DFT results

| crystal | system | method | remark | E_ads (negative for stable adsorption) [eV] |
|---|---|---|---|---|
| HCl on amorphous SiO₂ with 4.1 OH/nm² | coverage 0.69 per nm², intact | ωB97M-V//r2SCAN+rVV10 | the same calculation in r2SCAN+rVV10 missed its lab check; one small patch, and a learned potential made the glass; the surface is metastable, as it has a lower form | -0.41 |
| NbCl₅ adsorbed on silicon (100)-(2×1) with one OH and one H on every dimer, the OH groups lined up on the same side of the row | coverage 0.85 per nm², intact | r2SCAN+rVV10 | not checked against measurements | -1.40 |